Computed values

Ba2ZnIn (space group P4/mmm)
functional: vdW-DF2
volume: 39.6 Å³ per atom

HfTiSn2C4 (space group P3m1)
functional: r²SCAN
formation energy: 0.18 eV per atom

BaZnAl3 (space group I4mm)
functional: HSE
volume: 22.8 Å³ per atom

GaB3Sb3As (space group Pmm2)
functional: LAK
volume: 20.1 Å³ per atom